Calculated properties

According to r2SCAN+rVV10, the reaction [C6H13S]* + Mo(CO)6 → [C6H13S]Mo(CO)5* + CO at a full inhibitor layer of hexanethiol (bound by HexSH → C6H13S* + ½ H2; 6.1 per nm²), less one molecule per cell, on clean W(110) (surface cell area 1.48 nm²) (remark: not checked against measurements; a lower path may exist; from a constrained structure, not a true saddle; the reference layer relaxed to a lower form; the top may be a constrained point on the way into the layer) has a transition-state energy referenced to the reactants at infinite separation of 2.62 eV.

At the r2SCAN+rVV10 level, the reaction [C4H9O3P]H* + HfI4 → [C4H9O3P]HfI3* + HI at a full inhibitor layer of butylphosphonic acid (bound by BuPO3H2 + OH* → PC4H10O3* + H2O; 3.4 per nm²) on amorphous SiO<sub>2</sub> surface with an OH density of 4.1 nm⁻² (surface cell area 1.45 nm²) (remark: not checked against measurements; one patch of a glass that a learned potential made; the slab has a lower form) shows a transition-state energy referenced to the reactants at infinite separation of -1.45 eV and an energy barrier with respect to the adsorbed state of 0.23 eV.

At the optB88-vdW//r2SCAN+rVV10 level, the reaction Ru(EtCp)2 → Ru(EtCp)* + EtCp* (Ru(EtCp)2 = bis(ethylcyclopentadienyl)ruthenium) at a full inhibitor layer of benzotriazole (bound by benzotriazole → C6H4N3* + ½ H2; 4.7 per nm²) on clean Cu(111) (surface cell area 1.48 nm²) (remark: not checked against measurements; a surface atom is drawn up, over an unknown barrier; from a constrained structure, not a true saddle) shows a transition-state energy referenced to the reactants at infinite separation of 3.35 eV, an energy barrier with respect to the adsorbed state of 4.11 eV and a transition-state energy difference between the inhibited and uninhibited surfaces (inhibited − uninhibited, each at its best site) of 3.58 eV.

At the r2SCAN+rVV10 level, the reaction O-H* + Mo(NtBu)2(NMe2)2 → O-Mo(NtBu)2(NMe2)* + HNMe2 (Mo(NtBu)2(NMe2)2 = bis(tert-butylimido)bis(dimethylamido)molybdenum) at a full inhibitor layer of butylphosphonic acid (bound by BuPO3H2 + OH* → PC4H10O3* + H2O; 5.4 per nm²), less one molecule per cell, on amorphous Al<sub>2</sub>O<sub>3</sub> surface with an OH density of 7.2 nm⁻² (surface cell area 1.11 nm²) (remark: not checked against measurements; from a constrained structure, not a true saddle; one patch of a glass that a learned potential made; the reference layer relaxed to a lower form; the slab has a lower form) shows a transition-state energy referenced to the reactants at infinite separation of 7.50 eV and a transition-state energy difference between the inhibited and uninhibited surfaces (inhibited − uninhibited, each at its best site) of 8.68 eV.

According to optB88-vdW//r2SCAN+rVV10, the reaction Hf(MeCp)2Me(OMe) → C14H19HfO* + H* (by C-H scission; Hf(MeCp)2Me(OMe) = methoxo(methyl)bis(methylcyclopentadienyl)hafnium) at a full inhibitor layer of acetylacetone (enol) (bound by Hacac → C5H7O2* + ½ H2; 2.5 per nm²), less one molecule per cell, on clean Ru(0001) (surface cell area 1.57 nm²) (remark: not checked against measurements) has a transition-state energy referenced to the reactants at infinite separation of 0.01 eV, an energy barrier with respect to the adsorbed state of 1.27 eV, a transition-state energy difference between the inhibited and uninhibited surfaces (inhibited − uninhibited, each at its best site) of 1.58 eV and an adsorbed-product state energy with respect to the isolated reactants of -0.54 eV.

At the HSE06-D3(BJ)//r2SCAN+rVV10 level, the reaction N-H* + MoO2Cl2 → N-MoO2Cl* + HCl at a full inhibitor layer of hexafluoroacetylacetone (enol) (bound by Hhfac + NH2* → C5HO2F6* + NH3; 1.7 per nm²) on amorphous Si<sub>3</sub>N<sub>4</sub> with 4.3 NH<sub>2</sub> and 4.3 NH per 100 Å² of surface (surface cell area 1.16 nm²) (remark: not checked against measurements; its edge-sharing tetrahedra may be unusually reactive; one patch of a glass that a learned potential made; the slab has a lower form) shows a transition-state energy referenced to the reactants at infinite separation of 0.55 eV, an energy barrier with respect to the adsorbed state of 0.99 eV, an adsorbed-product state energy with respect to the isolated reactants of 0.21 eV and a ΔE<sub>rxn</sub> (separated reactants → separated products) of 0.39 eV.

At the HSE06-D3(BJ)//r2SCAN+rVV10 level, the reaction [C4H9S]* + Ru(tmm)(CO)3 → [C4H9S]Ru(tmm)(CO)2* + CO (Ru(tmm)(CO)3 = tricarbonyl(trimethylenemethane)ruthenium) at a full inhibitor layer of butanethiol (bound by BuSH + OH* → C4H9S* + H2O; 3.0 per nm²), less one molecule per cell, on hydroxylated (-111) surface of monoclinic ZrO<sub>2</sub>, with 4.5 bridging OH groups per nm² (surface cell area 1.33 nm²) (remark: not checked against measurements; an unconfirmed saddle) shows a transition-state energy referenced to the reactants at infinite separation of 0.68 eV and an energy barrier with respect to the adsorbed state of 1.72 eV.

At the r2SCAN+rVV10 level, the reaction [C4H9S]* + Ru(EtCp)2 → EtCp* + [C4H9S]Ru(EtCp) (Ru(EtCp)2 = bis(ethylcyclopentadienyl)ruthenium) at a full inhibitor layer of butanethiol (bound by BuSH + OH* → C4H9S* + H2O; 3.3 per nm²), less one molecule per cell, on amorphous HfO2 with 6.7 OH per nm² (1.19 nm² cell) (remark: not checked against measurements; a lower path may exist; from a constrained structure, not a true saddle; one patch of a glass that a learned potential made; the constraint may raise the top; the true top may be higher) shows a transition-state energy referenced to the reactants at infinite separation of 2.85 eV and an energy barrier with respect to the adsorbed state of 3.91 eV.

At the HSE06-D3(BJ)//r2SCAN+rVV10 with a ωB97M-V cluster correction level, the etch step (*Si)GeBr3 + H(g) → *Si• + GeHBr3(g) (H• breaking the last Ge-Si back bond, from the Ge side) on Si(111) terminated with one H per outermost Si atom (1.15 nm² supercell) (remark: r2SCAN+rVV10 missed its lab check on barriers; semilocal DFT tends to lower or remove radicals' barriers; the saddle covers only a later part of the step) shows an energy of the TS referenced to the separated reactants of 0.14 eV.

At the rev-vdW-DF2//r2SCAN+rVV10 level, the reaction Mo(PhEt)2 → C16H19Mo* + H* (by C-H scission, on the surface's metal atoms; Mo(PhEt)2 = bis(ethylbenzene)molybdenum) at a full inhibitor layer of butanal (bound by butanal → C4H7O* + ½ H2; 5.6 per nm²), less one molecule per cell, on clean TiN(100) (surface cell area 1.78 nm²) (remark: not checked against measurements; from a constrained structure, not a true saddle) shows a transition-state energy referenced to the reactants at infinite separation of 1.85 eV, an energy barrier with respect to the adsorbed state of 2.62 eV and a transition-state energy difference between the inhibited and uninhibited surfaces (inhibited − uninhibited, each at its best site) of 1.67 eV.

According to rev-vdW-DF2//r2SCAN+rVV10, the reaction [O]* + MoCl5 → Cl* + [O]MoCl4 at a full inhibitor layer of CF3COOH (bound by CF3COOH → C2OF3* + O* + ½ H2; 3.9 per nm²) on bare Mo(110) (1.54 nm² cell) (remark: not checked against measurements) has a transition-state energy referenced to the reactants at infinite separation of 0.01 eV, an energy barrier with respect to the adsorbed state of 0.57 eV, an adsorbed-product state energy with respect to the isolated reactants of -0.12 eV and a ΔE<sub>rxn</sub> (separated reactants → separated products) of 0.34 eV.